[DFT-PBEsol] La3YIn4 (space group P4/mmm), Zn substituting for In (8-fold site), 1 in 16: DOS within ~0.4 eV of E_F = 0.724 states/eV per atom
[DFT-PBEsol] epsilon-FeSi(001) surface (space group P2_13), 4.4 Å film (remark: doubtful): WF = 4.64 eV
[BEEF-vdW] CdSn7O8 (space group P4mm), point defect Au_Sn (site 1 of 7), 1 in 14 (remark: doubtful: it includes the strain energy of another functional's geometry): substitutional energy = 1.69 eV
[TPSS] BaMgIn2Ga2 (space group P-3m1) (remark: doubtful: it includes the strain energy of another functional's geometry): formation energy from the elements = -0.31 eV per atom